DFT results

yttrium hypocarbide electride [R-3m] by r2SCAN+rVV10 => average on-site harmonic force constant for yttrium 135 N/m, average on-site harmonic force constant for carbon 113 N/m
PtO2N2 [R-3m] by r2SCAN+rVV10 => average on-site harmonic force constant for platinum 673 N/m, average on-site harmonic force constant for oxygen 279 N/m, average on-site harmonic force constant for nitrogen 807 N/m
Al2GeO4 [Ama2] by r²SCAN => average on-site harmonic force constant for aluminum 449 N/m, average on-site harmonic force constant for germanium 203 N/m, average on-site harmonic force constant for oxygen 281 N/m
LaNi2Si2 [I4/mmm] by r²SCAN => average on-site harmonic force constant for lanthanum 130 N/m, average on-site harmonic force constant for nickel 101 N/m, average on-site harmonic force constant for silicon 138 N/m
RuY3O7 [C2221] by r²SCAN => average on-site harmonic force constant for yttrium 212 N/m, average on-site harmonic force constant for ruthenium 541 N/m, average on-site harmonic force constant for oxygen 189 N/m
YPS [Pnma] by r²SCAN => average on-site harmonic force constant for yttrium 134 N/m, average on-site harmonic force constant for phosphorus 152 N/m, average on-site harmonic force constant for sulfur 125 N/m
Ir6Ba4O19 [I23] by r²SCAN => average on-site harmonic force constant for barium 90 N/m, average on-site harmonic force constant for iridium 642 N/m, average on-site harmonic force constant for oxygen 212 N/m
HgAg2GeTeS3 [Cm] by r2SCAN+rVV10 => average on-site harmonic force constant for silver 51 N/m, average on-site harmonic force constant for mercury 61 N/m, average on-site harmonic force constant for germanium 214 N/m, average on-site harmonic force constant for tellurium 116 N/m, average on-site harmonic force constant for sulfur 128 N/m